Calculated properties

Formula & Symmetry & Functional & Remark & Energy of mixing from V and Cr in the Im-3m structure [meV/atom] \\
\hline
VCr & Pm-3m, cubic & BLYP & doubtful & -86.99 \\